First-principles data

Task: estimate the DFT-r2SCAN result for rhombohedral GaInLa2O6 in R-3 (remark: doubtful: the cell and its end members may not have kept one structure).
Answer: alloy formation enthalpy from the R-3c parent compounds LaGaO3 and LaInO3 11.49 meV/atom